Simulation summary

We ran ωB97M-V/SMD//B3LYP-D4 on the wet-etch step in which H3PO4 in water breaks the Si-O bond of the SiGe cluster model SiH2(GeH3)-OH (extra explicit H2O: 3, etchant: 1 mol/L, pathway: direct, no adduct) (remark: this method missed its lab check) and found that its ΔG of the reactant complex vs. separated reactants (25 °C) is 24.0 kJ/mol, its Gibbs free energy of the transition state (Si–O formation, Si–O cleavage and 3 H transfers) relative to the separated reactants at 25 °C is 67.4 kJ/mol and its ΔG of the product complex vs. separated reactants (25 °C) is 9.4 kJ/mol.
When the cleavage of the Si–O bond in the cluster model Si(NH2)3–OSiH3 of silicon oxynitride by OH⁻ and N(CH3)4⁺ in water (microsolvated by 3 additional H2O, c(preassociated etchant) = 1 mol/L, associative path) is calculated with ωB97M-V/C-PCM//B3LYP-D4 (remark: this method missed its lab check), the ΔG of the reactant complex vs. separated reactants (25 °C) is 33.4 kJ/mol, the G(TS1) − G(separated reactants) for Si–O bond formation with H transfer at 25 °C is 58.0 kJ/mol, the ΔG of the adduct intermediate with respect to the separate reactants at 25 °C is 14.9 kJ/mol, the Gibbs free energy of TS2 (Si–O bond cleavage) relative to the separated reactants at 25 °C is 39.0 kJ/mol and the ΔG of the product complex vs. separated reactants (25 °C) is -8.4 kJ/mol.
When the Zr–O bond-breaking step in the wet etching of ZrO2 (modeled by the Zr(OH)3-OZr(OH)3 cluster) by aqueous HO2⁻ with retention of the etchant's O–O bond (3 additional explicit water molecules, 1 M etchant, pathway in which the metal first binds the incoming group) is calculated with PBE0-D3(BJ)/SMD//B3LYP-D4 (remark: this method missed its lab check; includes the metal's uptake of water; the metal may hold too few waters; forms with a further bridge, which can be much lower, were left out), the ΔG of the reactant complex vs. separated reactants (25 °C) is -71.8 kJ/mol, the relative Gibbs energy of intermediate 1 (bond intact, new group other than H2O on the metal center, 25 °C, separated reactants = 0) is -89.9 kJ/mol, the Gibbs free energy change at 25 °C from the separated reactants to the second intermediate, with the bond intact and a new non-water ligand on the metal center is -98.7 kJ/mol, the G(TS3, H transfer) − G(isolated reactants) at 25 °C is -56.4 kJ/mol and the ΔG(separated reactants → Int3, 25 °C) with the bond unbroken and a new metal-bound group other than H₂O is -108.5 kJ/mol.
We ran ωB97M-V/C-PCM//B3LYP-D4 on the aqueous cleavage of the Sn-O bond of Sn(OH)3-OSn(OH)2CH3 (a cluster model of a tin-oxo resist) by F⁻ (3 further explicit waters, etchant at 1 mol/L, a path on which the metal first binds the new group) (remark: this method missed its lab check; includes the metal's uptake of water; the metal may hold too few waters; forms with a further bridge, which can be much lower, were left out) and found that its ΔG of the reactant complex vs. separated reactants (25 °C) is -69.1 kJ/mol, its Gibbs free energy of TS2 (Sn–O bond cleavage) relative to the separated reactants at 25 °C is -48.2 kJ/mol and its ΔG of the product complex vs. separated reactants (25 °C) is -61.4 kJ/mol.
We ran ωB97M-V/C-PCM//B3LYP-D4 on In–P bond oxidation in In(OH)2(H2O)-PH2 (InP cluster model) by aqueous H2O2 (microsolvated by 4 additional H2O, c(etchant) = 1 mol/L, oxidation in multiple steps) (remark: this method missed its lab check; includes the metal's uptake of water; the metal may hold too few waters) and found that its ΔG of the reactant complex vs. separated reactants (25 °C) is -31.3 kJ/mol, its first-intermediate Gibbs energy relative to separated reactants, bond unbroken and no new group apart from water on the metal after oxidant splitting at 25 °C is -341.7 kJ/mol, its ΔG‡ of TS2 (2 H transfers) measured from the separated reactants at 25 °C is -319.1 kJ/mol, its ΔG_INT2 vs. infinitely separated reactants, intact bond and no new non-aqua ligand at the metal after oxidant scission, 25 °C is -322.2 kJ/mol, its ΔG‡ for In-P bond cleavage via TS3 measured from the separated reactants at 25 °C is -318.8 kJ/mol and its ΔG of the product complex vs. separated reactants (25 °C) is -442.1 kJ/mol.
When W-O bond breaking by F⁻(aq) in WO3 modeled as a WO2(OH)-OWO2OH cluster (1 extra explicit water, etchant concentration 1 mol dm⁻³, route on which the metal binds the new group first) is calculated with PBE0-D3(BJ)/SMD//B3LYP-D4 (remark: this method missed its lab check; includes the metal's uptake of water; the metal may hold too few waters; with so few waters the separated reactants lie too high, so the etchant seems too reactive; forms with a further bridge, which can be much lower, were left out), the ΔG of the reactant complex vs. separated reactants (25 °C) is -64.1 kJ/mol, the G(TS1) − G(separated reactants) for W–F bond formation with H transfer at 25 °C is -52.1 kJ/mol, the ΔG(separated reactants → intermediate) at 25 °C, with the bond still intact and a new ligand other than water on the metal is -91.8 kJ/mol and the ΔG of the product complex vs. separated reactants (25 °C) is -62.9 kJ/mol.
When the aqueous cleavage of the Hf-O bond of Hf(OH)3-OZr(OH)3 (a cluster model of doped or mixed HfO2) by OH⁻ (3 further explicit waters, etchant at 1 mol/L, hydrolysis) is calculated with LC-ωPBE-D3(BJ)/SMD//B3LYP-D4 (remark: this method missed its lab check; includes the metal's uptake of water; the metal may hold too few waters; forms with a further bridge, which can be much lower, were left out), the ΔG of the reactant complex vs. separated reactants (25 °C) is -128.3 kJ/mol and the activation free energy ΔG‡ for breaking the Hf-O bond at 25 °C (referenced to infinitely separated reactants) is -65.9 kJ/mol.
When the aqueous cleavage of the Sc-N bond of Sc(OH)F(H2O)-NHSc(OH)2(H2O) (a cluster model of ScN) by HF (3 further explicit waters, etchant at 1 mol/L, a path on which the metal first binds the new group) is calculated with LC-ωPBE-D3(BJ)/SMD//B3LYP-D4 (remark: this method missed its lab check; includes the metal's uptake of water; the metal may hold too few waters; forms with a further bridge, which can be much lower, were left out), the ΔG of the reactant complex vs. separated reactants (25 °C) is -94.0 kJ/mol, the Gibbs energy of activation Δ‡G for TS1 measured from the isolated reactants (formation of the Sc-F bond, 25 °C) is -68.9 kJ/mol, the ΔG(separated reactants → intermediate) at 25 °C, with the bond still intact and a new ligand other than water on the metal is -119.4 kJ/mol, the ΔG_TS2 (Sc-N breaking + H transfer, T = 25 °C, relative to the free reactants) is -76.7 kJ/mol and the ΔG of the product complex vs. separated reactants (25 °C) is -183.5 kJ/mol.
When aqueous-phase scission of the silicon–oxygen bond in Si(OSiH3)3-OSiH3 (a molecular model for SiO2) by the H2PO4⁻ ion (explicit solvation by 3 further H2O, 1 mol dm⁻³ etchant, by an associative mechanism) is calculated with LC-ωPBE-D3(BJ)/SMD//B3LYP-D4 (remark: this method missed its lab check), the ΔG of the reactant complex vs. separated reactants (25 °C) is 24.4 kJ/mol, the Gibbs energy of activation Δ‡G for TS1 measured from the isolated reactants (formation of the Si-O bond, 25 °C) is 52.2 kJ/mol, the ΔG of the adduct intermediate with respect to the separate reactants at 25 °C is 33.0 kJ/mol, the ΔG_TS2 (Si-O breaking + H transfer, T = 25 °C, relative to the free reactants) is 51.4 kJ/mol and the ΔG of the product complex vs. separated reactants (25 °C) is 15.1 kJ/mol.
When Si–N bond cleavage by aqueous HF2⁻ in the silicon nitride cluster model Si(NH2)3-NH2 (explicit solvation by 6 further H2O, 1 mol dm⁻³ etchant, by an associative mechanism) is calculated with PBE0-D3(BJ)/SMD//B3LYP-D4 (remark: this method missed its lab check), the ΔG of the reactant complex vs. separated reactants (25 °C) is -8.8 kJ/mol, the Gibbs energy of activation Δ‡G for TS1 measured from the isolated reactants (formation of the Si-F bond, 25 °C) is 17.8 kJ/mol, the ΔG of the adduct intermediate with respect to the separate reactants at 25 °C is -35.1 kJ/mol, the Gibbs free energy of TS2 (Si–N bond cleavage) relative to the separated reactants at 25 °C is -7.7 kJ/mol and the ΔG of the product complex vs. separated reactants (25 °C) is -47.2 kJ/mol.
When the aqueous cleavage of the Si-O bond of SiF-O at a corner of the cage Si4O6, whose other corners bear H (a cluster model of SiO2) by water (helped by H3PO4) (explicit solvation by 3 further H2O, 1 mol dm⁻³ etchant, by an associative mechanism) is calculated with LC-ωPBE-D3(BJ)/SMD//B3LYP-D4 (remark: this method missed its lab check), the ΔG of the reactant complex vs. separated reactants (25 °C) is 23.6 kJ/mol, the Gibbs energy of activation Δ‡G for TS1 measured from the isolated reactants (formation of the Si-O bond, 25 °C) is 33.8 kJ/mol, the Gibbs free energy of the first intermediate (adduct) relative to the separated reactants at 25 °C is 18.4 kJ/mol, the ΔG‡ of TS2 (2 H transfers) measured from the separated reactants at 25 °C is 31.9 kJ/mol, the Gibbs free energy change from the separated reactants to the second intermediate, an adduct, at 25 °C is 20.4 kJ/mol and the G_rel of the 3rd TS (Si–O bond scission with H transfer, T = 25 °C, zero at isolated reactants) is 22.1 kJ/mol.
When H3PO4-assisted water cleavage of the B–N bond, BN cluster model B(NH2)2-NHB(NH2)2, aqueous (explicit solvation by 3 further H2O, 1 mol dm⁻³ etchant, by an associative mechanism) is calculated with PBE0-D3(BJ)/SMD//B3LYP-D4 (remark: this method missed its lab check), the ΔG of the reactant complex vs. separated reactants (25 °C) is -10.1 kJ/mol, the G(TS1) − G(separated reactants) for B–O bond formation with H transfer at 25 °C is 21.4 kJ/mol, the Gibbs free energy of the first intermediate (adduct) relative to the separated reactants at 25 °C is -27.3 kJ/mol, the ΔG of TS2 vs. separated reactants (H transfer, 25 °C) is -28.7 kJ/mol, the Gibbs free energy change from the separated reactants to the second intermediate, an adduct, at 25 °C is -61.0 kJ/mol and the G(TS3, H transfer) − G(isolated reactants) at 25 °C is -53.6 kJ/mol.